DFT results

According to PBE0-D3(BJ)//ωB97X-D3(BJ), the gas-phase dissociative electron attachment e⁻ + SnH(OH)3 → SnH(OH)2 + OH⁻ (remark: not checked against measurements) has a thermochemical threshold energy at 0 K of 2.17 eV.